Simulation summary

## reaction Ru(CH2CHCHCH2)(PhEt)* + O* → Ru(CH2CHCHCH2)* + cyclo[C(CH2CH3)(O)CHCHCHCHCH]* on Ru(0001) precovered with 5.0 O per nm², 1.59 nm² cell, PhEt: ethylbenzene
rev-vdW-DF2 results
remark: this method missed its lab check on clean surfaces' barriers; a pose with a barely broken bond is lower; an adsorbed state may be short-lived; the barrier may be far too high, as the path may not begin at the reactant's lowest pose; the barrier may be too low, as DFT didn't follow the whole path; DFT didn't follow the whole path
reaction barrier referenced to the separately adsorbed reactants: 1.31 eV